crystal; symmetry; functional; electrons per atom (filled shells, Ta 5d); band centre from the Fermi level (filled shells, Ta 5d) [eV]; electrons per atom (filled shells, V 3d); band centre from the Fermi level (filled shells, V 3d) [eV]; electrons per atom (filled shells, Mn 3d); band centre from the Fermi level (filled shells, Mn 3d) [eV]
Mn2TaV; #123; DFT (r2SCAN); 4.1; -2.99; 3.9; -2.32; 6.0; -2.01